First-principles data

According to PBEsol, Mg4SiGe in P4/mmm has an elastic constant C44 of 43.43 GPa, a Poisson's ratio (Hill) of 0.186, a longitudinal wave velocity of the polycrystalline aggregate of 6.627 km/s, an aggregate shear-wave velocity V_S of 4.117 km/s and a θ_D from the mean sound velocity of 487.8 K.
At the PET-OMat-S (machine-learned potential) level, hexagonal TaWMo2C4 in P-6m2, hexagonal (+3% uniaxial strain along [1-100]) shows an average volume per atom of 12.4 Å^3/atom.
According to PBE, trigonal In2GaSbAs2 in P3m1, trigonal (+1.6% uniaxial strain along [0001], other dimensions held) has an average DOS within approximately ±0.2 eV of the Fermi level of 0.077 states/eV per atom.
According to PBE+U, rhombohedral KLi6VO6 in R-3m, rhombohedral has a net magnetization of 0.00 μB/atom.